formula  symmetry  case  theory  remark  result
B3 AlAs  -  interstitial Zn diffusion, path: the lowest for long-range travel, charge +2  hybrid DFT (HSE06)  not checked against measurements  lowest principal value of the elastic dipole difference, saddle point minus orientation-averaged ground state (positive = expansive) -0.7 eV; intermediate principal component of the activation elastic dipole, saddle point minus orientation-averaged ground state (positive if it expands the crystal) 0.8 eV; highest principal value of the activation elastic dipole tensor (saddle point minus orientation-averaged ground state, positive for expansion) 0.8 eV
cubic Y2O3  Ia-3  Hf on Y's site next to a vacancy of O, charge +1, on the Y site with 6 O at 2.25 to 2.33 Å, atom: Hf with 5 O at 2.07 to 2.19 Å, part of the defect  HSE06 ΔSCF on r2SCAN geometries  such values missed their lab check, which had only other elements; the frozen core may make Hf's shifts 10 to 20% too large  Hf 4f binding energy minus that of hafnium substituting for yttrium in charge state +1 -0.75 eV
HfZrO₄  Pc  H–Y complex (Hᵢ–Y_Zr), polar orthorhombic phase, alternating Hf/Zr (001) layers, charge state -1, S = 1/2, approximately C1 symmetry  r2SCAN on HSE06 geometries  this charge is never the stable one  N↑ − N↓ summed over all H atoms 0.20 electrons; N↑ − N↓ summed over all Hf atoms 0.09 electrons; N↑ − N↓ summed over all O atoms 0.27 electrons; N↑ − N↓ summed over all Y atoms 0.00 electrons; N↑ − N↓ summed over all Zr atoms 0.44 electrons
diamond cubic Si  Fd-3m  Sb on Si's site next to a vacancy of Si, in its lowest form at each charge  hybrid DFT (HSE06)  the spin is unsure  (0/-) CTL above the VBM 0.79 eV; pressure coefficient of the (0/-1) transition level relative to the valence band maximum -21 meV/GPa; d[E_C − ε(0/-1)]/dP 4 meV/GPa
amorphous-phase Ga₂O₃  -  Ga atom (bonded to 5 O; 2.59 Å from the defect) at interstitial H (charge -1; as a hydroxyl; nearest metals Ga at 2.4 Å, Ga at 2.5 Å, Ga at 2.6 Å, Ga at 2.6 Å and Ga at 2.9 Å)  LAK on r2SCAN geometries  such values missed their lab check; a learned potential made the glass; metals trap two of the electrons; includes a lasting rearrangement of the glass  ⁷¹Ga C_Q 23.8 MHz
10-cation-layer free-standing (010) slab of C2/m θ-Al₂O₃  -  indexed in a 11.8 × 2.9 × 5.6 Å basis, double-sided H₂O adsorption, 3 per side per 64 Å² cell  one-shot HSE06 on r2SCAN+rVV10 orbitals and geometries  not checked against measurements; sensitive to the arrangement of H  ionization energy shift with respect to the bare film (referenced to the bulk band edge, average of both faces) -1.10 eV
Sb_3 supported on the 0.5 ML (2×1) phase of O chemisorbed in the threefold hollows of Mo(110)  -  lowest-energy configuration found, surface reaction allowed  RPBE  the same calculation in r2SCAN+rVV10 missed its lab check; it reacts with the surface, and a lower structure may well be missing  energy per atom to break the cluster up completely into isolated adatoms on the surface 0.42 eV; E_bind per atom, free-atom reference (positive = stable) 2.96 eV
wurtzite AlN  P63mc  O on N's site next to Sc on Al's site, charge -1, atom: O with 3 Al at 1.77 to 1.95 Å and 1 Sc at 2.08 Å, part of the defect  DFT (r2SCAN)  -  O Bader charge q (ground state) -1.70 e
InAlP2  P-4m2  interstitial Mo  DFT (r2SCAN)  the spin is unsure; a lower state may be missing  on-site magnetic moment of Mo in the +1 charge state, integrated over the PAW sphere 0.74 Bohr magnetons
4H-SiC  -  vanadium substituting for Si paired with Be substituting for Si, 4H polytype, charge -2, spin 1/2, on the hexagonal site of Si and the quasi-cubic site of Si, about Cs symmetry, nucleus: C with 2 Si at 1.83 Å, 1 V at 1.85 Å and 1 Be at 1.96 Å, 1.85 Å from the atom with the most spin  PBEsol on HSE06 geometries  -  A_iso(¹³C) -17.5 MHz; dipolar ¹³C hyperfine coupling constant T (A∥ = a_iso + 2T) -2.36 MHz; Voronoi atomic spin population ρ -0.040 electrons
RuSi  Pm3̄m  fully relaxed (123)[111̄] shear deformation  DFT (r2SCAN)  past the first instability in r2SCAN  minimum phonon frequency over q-points commensurate with a small supercell at a shear strain of 14% (excluding acoustic modes at Γ, imaginary given as negative) -2.52 THz; minimum phonon frequency over q-points commensurate with a small supercell at a shear strain of 21% (excluding acoustic modes at Γ, imaginary given as negative) -4.16 THz
the gas-phase dissociative electron attachment e⁻ + InMe2(tBu) → InMe(tBu)⁻ + CH3  -  -  CCSD(T)//ωB97X-D3(BJ)  not checked against measurements  0 K thermochemical threshold energy 1.21 eV
a bilayer of GaSe-type Ga2SeTe (Se-Ga-Ga-Te from the bottom) on SnSe2 in AbC AbbA stacking  -  sites lettered from the bottom, anions in capitals, strained to a common lattice  DFT (LDA)  not checked against measurements; rough, as the gap is nearly or fully closed  van der Waals gap (distance between facing atomic planes) 2.834 angstrom; out-of-plane potential difference (top minus bottom, in vacuum) 507.0 mV; interlayer shear frequency ω_S in the rigid-layer model 18.5 cm^-1; out-of-plane rigid-layer mode frequency 26.2 cm^-1
amorphous multicomponent oxide with In, Ga and Zn cations in a mole ratio of 5:1:6  -  Zn atom (bonded to 4 O; 3.09 Å from the defect) at an O vacancy holding two H (charge +2; as one H on metal and a hydroxyl; the missing O was bonded to 2 In and 1 Ga; nearest metals Ga at 1.8 Å, In at 2.3 Å, In at 2.4 Å, Zn at 3.4 Å and Zn at 3.7 Å)  DFT (r2SCAN)  such values missed their lab check; a learned potential made the glass  ⁶⁷Zn NMR quadrupolar coupling parameter C_Q 26.9 MHz; electric field gradient asymmetry parameter 0.72
the reaction Al(EtCp)(CH3)2* → Al(CH3)2* + (EtCp)* on Al-terminated NiAl(100)  -  -  r2SCAN+rVV10//rev-vdW-DF2  the same calculation in rev-vdW-DF2 missed its lab check; no saddle, as the path falls straight to the products  highest energy on the proposed pathway, relative to the vapour-phase reactant -2.89 eV
zincblende BN  -  Mg–Be complex (Mg_B–Be_B), ground-state structure at each charge state q  hybrid DFT (HSE06)  the pair may not be bound; not checked against measurements  (-/2-) CTL above the VBM 1.85 eV; pressure coefficient of the (-1/-2) transition level relative to the valence band maximum 5 meV/GPa; d[E_C − ε(-1/-2)]/dP -2 meV/GPa